Simulation summary

Ta4AlC2S (space group P-6m2, No. 187)
functional: r2SCAN meta-GGA
stiffness coefficient c11: 352 GPa
stiffness coefficient c12: 86.4 GPa
stiffness coefficient c13: 164 GPa
stiffness coefficient c33: 334 GPa
stiffness coefficient c44: 145 GPa

RhGeRuO6 (space group P4_2nm, No. 102)
functional: r2SCAN meta-GGA
stiffness coefficient c11: 332 GPa
stiffness coefficient c12: 234 GPa
stiffness coefficient c13: 176 GPa
stiffness coefficient c33: 553 GPa
stiffness coefficient c44: 126 GPa
stiffness coefficient c66: 236 GPa

CaMnIn4O8 (calcium manganese indium oxide) (space group R3m, No. 160)
functional: r2SCAN+U
stiffness coefficient c11: 219 GPa
stiffness coefficient c12: 116 GPa
stiffness coefficient c13: 101 GPa
stiffness coefficient c33: 205 GPa
stiffness coefficient c44: 33.7 GPa
stiffness coefficient c14: 16.3 GPa

MgV2O2(PO4)2 (space group P1, No. 1)
functional: r2SCAN+U
stiffness coefficient c24: 13.0 GPa
stiffness coefficient c25: 7.7 GPa
stiffness coefficient c26: -3.2 GPa
stiffness coefficient c34: 1.4 GPa
stiffness coefficient c35: -1.9 GPa
stiffness coefficient c36: 15.4 GPa

BaMn2(PO4)2 (space group R-3, No. 148)
functional: r2SCAN+U
stiffness coefficient c15: -1.4 GPa

La2Ag4InAl3 intermetallic (space group P-4m2, No. 115)
functional: r2SCAN meta-GGA
stiffness coefficient c11: 118 GPa
stiffness coefficient c12: 49.0 GPa
stiffness coefficient c13: 68.7 GPa
stiffness coefficient c33: 108 GPa
stiffness coefficient c44: 40.0 GPa
stiffness coefficient c66: 28.4 GPa

Zn2V4O9 (space group P-1)
functional: r2SCAN+U
stiffness coefficient c24: -7.2 GPa
stiffness coefficient c25: -3.7 GPa
stiffness coefficient c26: 3.2 GPa
stiffness coefficient c34: 1.0 GPa
stiffness coefficient c35: -8.1 GPa
stiffness coefficient c36: 1.9 GPa

Rb4CuAgAs2 (space group C2/m)
functional: r2SCAN+rVV10
stiffness coefficient c11: 41.0 GPa
stiffness coefficient c12: 11.9 GPa
stiffness coefficient c13: 21.5 GPa
stiffness coefficient c22: 47.6 GPa
stiffness coefficient c23: 8.0 GPa
stiffness coefficient c33: 32.7 GPa

CrNiPt3 (space group Cmcm)
functional: r2SCAN meta-GGA
stiffness coefficient c11: 326 GPa
stiffness coefficient c12: 166 GPa
stiffness coefficient c13: 191 GPa
stiffness coefficient c22: 316 GPa
stiffness coefficient c23: 170 GPa
stiffness coefficient c33: 329 GPa

PdCuGe (palladium copper germanide) (space group C2/m, No. 12)
functional: r2SCAN meta-GGA
stiffness coefficient c11: 215 GPa
stiffness coefficient c12: 135 GPa
stiffness coefficient c13: 90.3 GPa
stiffness coefficient c22: 131 GPa
stiffness coefficient c23: 111 GPa
stiffness coefficient c33: 249 GPa

orthorhombic neptunium
functional: r2SCAN meta-GGA
stiffness coefficient c11: 254 GPa
stiffness coefficient c12: 102 GPa
stiffness coefficient c13: 76.5 GPa
stiffness coefficient c22: 319 GPa
stiffness coefficient c23: 120 GPa
stiffness coefficient c33: 263 GPa

WFe3Al2 intermetallic (space group P4/mmm, No. 123)
functional: r2SCAN meta-GGA
stiffness coefficient c11: 222 GPa
stiffness coefficient c12: 102 GPa
stiffness coefficient c13: 119 GPa
stiffness coefficient c33: 242 GPa
stiffness coefficient c44: 131 GPa
stiffness coefficient c66: 113 GPa

EuIr2B2 (europium iridium boride) (space group Fddd, No. 70)
functional: r2SCAN meta-GGA
stiffness coefficient c44: 69.2 GPa
stiffness coefficient c55: 99.1 GPa
stiffness coefficient c66: 85.9 GPa

Cu7Zn2 intermetallic (space group P-62m, No. 189)
functional: r2SCAN meta-GGA
stiffness coefficient c11: 238 GPa
stiffness coefficient c12: 124 GPa
stiffness coefficient c13: 88.7 GPa
stiffness coefficient c33: 249 GPa
stiffness coefficient c44: 23.1 GPa

Ti5MnIr6 intermetallic (space group Immm, No. 71)
functional: r2SCAN meta-GGA
stiffness coefficient c44: 107 GPa
stiffness coefficient c55: 142 GPa
stiffness coefficient c66: 88.1 GPa

Sc2ZnIn3 (space group Fmmm)
functional: r2SCAN meta-GGA
stiffness coefficient c44: 41.4 GPa
stiffness coefficient c55: 50.7 GPa
stiffness coefficient c66: 51.2 GPa